compound; method; remark; harmonic free energy of adsorption at 10 Pa (200 °C) [eV]; harmonic free energy of adsorption at 10 Pa (300 °C) [eV]; harmonic free energy of adsorption at 10 Pa (400 °C) [eV]
CO on Mo(321); optB88-vdW//rev-vdW-DF2; the same calculation in rev-vdW-DF2 missed its lab check on binding energies; -0.97; -0.73; -0.50
CO adsorbed on the Si-terminated (112) surface of tetragonal MoSi2; RPBE//rev-vdW-DF2; the same calculation in rev-vdW-DF2 missed its lab check on binding energies; 0.85; 1.09; 1.32
SiCl2 on Ru(0001); optB88-vdW//rev-vdW-DF2; the same calculation in rev-vdW-DF2 missed its lab check on binding energies; -1.96; -1.71; -1.45
CH3CH2CHCH2 on Rh(211); r²SCAN+rVV10//rev-vdW-DF2; "the same calculation in rev-vdW-DF2 missed its lab check on binding energies; the slab's lower magnetic state isn't used"; -0.83; -0.56; -0.29